Calculated properties

ZrSc2N2 (space group R-3m, #166), In_Sc defect, 1 in 14 / PBEsol / mean density of states in a window of roughly ±0.4 eV centred on E_F: 0.511 states/eV per atom